First-principles data

With r2SCAN, we obtain for BeSiAsP [Cc] an occupied P 3p band centre relative to the VBM of -3.47 eV.
With r2SCAN, we obtain for orthorhombic SnY5 [Cmmm] a volume of 30 Å³ per atom.
Calculations on Nb2Fe3Ru [P63/mmc] with r2SCAN yield a volume of 14 Å³ per atom.
With r2SCAN+rVV10, we obtain for monoclinic K6OBr2Cl2 [C2/m] an electron density-of-states effective mass of 0.56 m_0, a conduction band effective density of states N_c at 300 K of 1.1e+19 cm⁻³, a spacing of the two lowest CBs of 2.17 eV, a m_dh* of 29 m_0, a N_v at 300 K of 4e+21 cm⁻³ and a valence-band separation E_v1 − E_v2 of 0.03 eV.
With r2SCAN+U, we obtain for tetragonal SnCrMnO6 [P4_2nm] an ab-plane hole mass of 8.7 m_0 and a hole effective mass along the c axis of 9.5 m_0.
Calculations on orthorhombic Bi3AuBa2 [Pmm2] with r2SCAN+rVV10 yield an ω_p of 2.80 eV, an RMS Fermi velocity of 5.31 ×10⁵ m/s, a ρ_0λ product of 35.1 ×10⁻¹⁶ Ω m², a minimum plasma frequency of 2.20 eV, an ω_p,max of 3.49 eV and a product of bulk resistivity and mean free path (ρ_0λ) along the optimal axis of 23.7 ×10⁻¹⁶ Ω m².
With r2SCAN+rVV10, we obtain for C18H20Au2N8 [P-1] a conduction-band effective mass of 4.10 m_0.
With r2SCAN shifted to the HSE06 gap, we obtain for Cu2HgSiSe4 [Pmn21] a calculated onset–gap separation (E_onset − E_gap) of 0.07 eV, a direct-transition absorption onset at α = 10 × 10⁴ cm⁻¹ of 2.08 eV, a direct contribution to the absorption coefficient at 589 nm of 10 per μm and an ideal solar cell efficiency for a 0.5 μm thick absorber with direct absorption only of 30.2 %.
With r2SCAN, we obtain for tetragonal Al6CoBa [P4/mmm] (remark: metallic, and in good metals electrons carry most of the heat) a bulk/shear modulus ratio of 1.55, a compressional wave velocity of 6.04 km/s, a transverse elastic wave velocity v_t of 3.56 km/s, an average sound velocity of 3.94 km/s, a characteristic Debye temperature Θ of 434 K and an amorphous limit of the lattice thermal conductivity of 1.0 W/m-K.
Calculations on orthorhombic MgCuYSe3 [Cmcm] with HSE06 yield a calculated bandgap energy of 1.9 eV.
With r2SCAN, we obtain for monoclinic Au3AgSr2 [Cm] a DOS(E_F) of 0.28 per eV per atom.
With r2SCAN, we obtain for K2BaNb2O7 [I4/mmm] a mean K Bader volume of 19.1 Å³, a mean Ba Bader volume of 20.6 Å³, a mean Nb Bader volume of 9.0 Å³ and a mean O Bader volume of 14.3 Å³.
With r2SCAN, we obtain for cubic InCu4Ho [F-43m] a ⟨q_Bader⟩(Ho) of 1.53 e, a ⟨q_Bader⟩(Cu) of -0.36 e and a ⟨q_Bader⟩(In) of -0.11 e.
Calculations on monoclinic AcKCs2Br6 [P2_1/c] with r2SCAN+rVV10 yield a Cs 5p PDOS per atom integrated over occupied states of 6.0, an occupied Cs 5p band centre relative to the VBM of -6.15 eV, a K 3p PDOS per atom integrated over occupied states of 6.0, an occupied K 3p band centre relative to the VBM of -11.30 eV, an Ac 6d PDOS per atom integrated over occupied states of 1.7 and an Ac 5f PDOS per atom integrated over occupied states of 0.4.
With r2SCAN, we obtain for tetragonal IrZrHf2 [P4/mmm] an ε_1 at 633 nm of -4.4 and an imaginary permittivity ε″ at 633 nm of 24.
With r2SCAN shifted to the HSE06 gap, we obtain for cubic In5La3O12 [Ia-3d] a direct-transition absorption onset at α = 10 × 10⁴ cm⁻¹ of 4.49 eV, a direct contribution to the absorption coefficient at 589 nm of 0.00 per μm and an ideal solar cell efficiency for a 0.5 μm thick absorber with direct absorption only of 0.2 %.
With r2SCAN+rVV10 shifted to the HSE06 gap, we obtain for KMgInAs2 [C2/m] a calculated onset–gap separation (E_onset − E_gap) of 0.07 eV, a direct-transition absorption onset at α = 10 × 10⁴ cm⁻¹ of 2.56 eV, a direct contribution to the absorption coefficient at 589 nm of 8.8 per μm and an ideal solar cell efficiency for a 0.5 μm thick absorber with direct absorption only of 30.7 %.
Calculations on triclinic Zn4CuNi7 [P-1] with r2SCAN yield a formation energy from the elements of -0.1 eV per atom.
With r2SCAN, we obtain for cubic Ru6Hf2B [Fm-3m] (remark: metallic, and in good metals electrons carry most of the heat) an electronic part of the thermal conductivity at 300 K derived from the electrical resistivity via the W–F law of 17 W/m-K, a bulk/shear modulus ratio of 2.41, a compressional wave velocity of 5.64 km/s, a transverse elastic wave velocity v_t of 2.91 km/s, an average sound velocity of 3.26 km/s, a characteristic Debye temperature Θ of 401 K and an amorphous limit of the lattice thermal conductivity of 1.1 W/m-K.
Calculations on cubic MgCa [Pm-3m] with r2SCAN yield a second-order elastic constant C11 of 34.8 GPa, a second-order elastic constant C12 of 22.5 GPa and a second-order elastic constant C44 of 28.8 GPa.
Calculations on cubic InAgPtRh [F-43m] with r2SCAN yield a volume-normalized absorption cross section of a small nanosphere in water (400–700 nm) of 18 μm²/μm³ and a volume-normalized absorption cross section of a small nanosphere in water (700–1350 nm) of 5.5 μm²/μm³.
Calculations on monoclinic Fe2BaF8 [C2] with r2SCAN+U yield a total magnetic moment per atom of 0.0 Bohr magnetons per atom.
With r2SCAN+rVV10, we obtain for orthorhombic IrSrBa2 [Immm] a N(E_F) with SOC of 0.66 per eV per atom.
Calculations on orthorhombic AuPtLaCa [Amm2] with r2SCAN yield an interband ε_2 averaged over 800–2500 nm of 29.